DFT results

| formula | functional | remark | result |
|---|---|---|---|
| breakdown of Si(CH3)3(OH) already adsorbed on molybdenum (110) into Si(CH3)3* and OH* | harmonic transition-state theory on optB88-vdW//rev-vdW-DF2 | the same calculation in rev-vdW-DF2 missed its lab check on barriers | 200 °C forward rate constant, log10(k/s⁻¹) 4.7; 300 °C forward rate constant, log10(k/s⁻¹) 5.8; 400 °C forward rate constant, log10(k/s⁻¹) 6.5; log10 of the reverse rate constant in s⁻¹ at 300 °C, per site at unit coverages 1.9; log₁₀ of the surface reaction probability per collision from the gas phase at 300 °C -1.8 |
| breakdown of CHC(O)O already adsorbed on ruthenium (10-11) into CO2* and CH* | harmonic transition-state theory on r²SCAN+rVV10//rev-vdW-DF2 | the same calculation in rev-vdW-DF2 missed its lab check on barriers | 200 °C forward rate constant, log10(k/s⁻¹) 7.9; 300 °C forward rate constant, log10(k/s⁻¹) 8.8; 400 °C forward rate constant, log10(k/s⁻¹) 9.5; log10 of the reverse rate constant in s⁻¹ at 300 °C, per site at unit coverages -2.2 |